DFT results

With DFT (r2SCAN), we obtain for Ca₂CuGe₆ [Amm2, No. 38] a calcium 3d density of states at the Fermi energy per eV per calcium atom of 0.29, a copper 3d density of states at the Fermi energy per eV per copper atom of 0.090, a germanium 4s density of states at the Fermi energy per eV per germanium atom of 0.036 and a germanium 4p density of states at the Fermi energy per eV per germanium atom of 0.32.
Calculations on Ca₂Cu₂Zn₁₅ [R3̄m, No. 166] with DFT (r2SCAN) yield a calcium 3d density of states at the Fermi energy per eV per calcium atom of 0.65, a copper 3d density of states at the Fermi energy per eV per copper atom of 0.081 and a zinc 3d density of states at the Fermi energy per eV per zinc atom of 0.008.
With DFT (r2SCAN), we obtain for La3Co2Ga4 [C2/m] a lanthanum 5d density of states at the Fermi energy per eV per lanthanum atom of 0.64, a lanthanum 4f density of states at the Fermi energy per eV per lanthanum atom of 0.096, a cobalt 3d density of states at the Fermi energy per eV per cobalt atom of 0.62, a gallium 4s density of states at the Fermi energy per eV per gallium atom of 0.050 and a gallium 4p density of states at the Fermi energy per eV per gallium atom of 0.38.
Calculations on Ba₂Mg₃ [Fdd2, No. 43] with DFT (r2SCAN) yield a barium 5d density of states at the Fermi energy per eV per barium atom of 1.27.
With DFT (r2SCAN), we obtain for LiPdGa₂ [Fm3̄m, No. 225] a palladium 4d density of states at the Fermi energy per eV per palladium atom of 0.12, a gallium 4s density of states at the Fermi energy per eV per gallium atom of 0.035 and a gallium 4p density of states at the Fermi energy per eV per gallium atom of 0.28.
With r2SCAN+rVV10, we obtain for Ca11SnSb9 [Iba2] a calcium 3d density of states at the Fermi energy per eV per calcium atom of 0.19, a tin 5s density of states at the Fermi energy per eV per tin atom of 0.71, a tin 5p density of states at the Fermi energy per eV per tin atom of 0.18, an antimony 5s density of states at the Fermi energy per eV per antimony atom of 0.014 and an antimony 5p density of states at the Fermi energy per eV per antimony atom of 0.34.
Calculations on LaPt₂Si₃ [I4/mmm, No. 139] with DFT (r2SCAN) yield a lanthanum 5d density of states at the Fermi energy per eV per lanthanum atom of 0.86, a lanthanum 4f density of states at the Fermi energy per eV per lanthanum atom of 0.12, a platinum 5d density of states at the Fermi energy per eV per platinum atom of 0.43 and a silicon 3p density of states at the Fermi energy per eV per silicon atom of 0.40.
Calculations on TaPt₆Cu₅ [Cmmm, No. 65] with DFT (r2SCAN) yield a tantalum 5d density of states at the Fermi energy per eV per tantalum atom of 0.35, a platinum 5d density of states at the Fermi energy per eV per platinum atom of 0.27 and a copper 3d density of states at the Fermi energy per eV per copper atom of 0.14.
With DFT (r2SCAN), we obtain for V₆Mn₅Fe [Immm, No. 71] a vanadium 3d density of states at the Fermi energy per eV per vanadium atom of 0.69, a manganese 3d density of states at the Fermi energy per eV per manganese atom of 0.31 and an iron 3d density of states at the Fermi energy per eV per iron atom of 0.23.
With DFT (r2SCAN), we obtain for Sc₄Co₄Ga [C2/m, No. 12] a scandium 3d density of states at the Fermi energy per eV per scandium atom of 0.58, a cobalt 3d density of states at the Fermi energy per eV per cobalt atom of 0.55, a gallium 4s density of states at the Fermi energy per eV per gallium atom of 0.025 and a gallium 4p density of states at the Fermi energy per eV per gallium atom of 0.51.
With DFT (r2SCAN), we obtain for Ta₄Co₂N [Fd3̄m, No. 227] a tantalum 5d density of states at the Fermi energy per eV per tantalum atom of 0.45, a cobalt 3d density of states at the Fermi energy per eV per cobalt atom of 0.68 and a nitrogen 2p density of states at the Fermi energy per eV per nitrogen atom of 0.031.
With DFT (r2SCAN), we obtain for Ta₃GeC₂ [P6₃/mmc, No. 194] a tantalum 5d density of states at the Fermi energy per eV per tantalum atom of 0.51, a germanium 4s density of states at the Fermi energy per eV per germanium atom of 0.062, a germanium 4p density of states at the Fermi energy per eV per germanium atom of 0.25 and a carbon 2p density of states at the Fermi energy per eV per carbon atom of 0.10.
With DFT (r2SCAN), we obtain for La₃Pd₃Zn₈ [Immm, No. 71] a lanthanum 5d density of states at the Fermi energy per eV per lanthanum atom of 1.17, a lanthanum 4f density of states at the Fermi energy per eV per lanthanum atom of 0.12, a palladium 4d density of states at the Fermi energy per eV per palladium atom of 0.14 and a zinc 3d density of states at the Fermi energy per eV per zinc atom of 0.009.
With DFT (r2SCAN), we obtain for V₂RhC [P6₃/mmc, No. 194] a vanadium 3d density of states at the Fermi energy per eV per vanadium atom of 1.02, a rhodium 4d density of states at the Fermi energy per eV per rhodium atom of 0.68 and a carbon 2p density of states at the Fermi energy per eV per carbon atom of 0.064.
Calculations on ScAgAu3 [Cm] with DFT (r2SCAN) yield a scandium 3d density of states at the Fermi energy per eV per scandium atom of 0.67, a silver 4d density of states at the Fermi energy per eV per silver atom of 0.031 and a gold 5d density of states at the Fermi energy per eV per gold atom of 0.046.
With DFT (r2SCAN), we obtain for Zr₃FeZn [Fmmm, No. 69] a zirconium 4d density of states at the Fermi energy per eV per zirconium atom of 0.90, an iron 3d density of states at the Fermi energy per eV per iron atom of 0.72 and a zinc 3d density of states at the Fermi energy per eV per zinc atom of 0.015.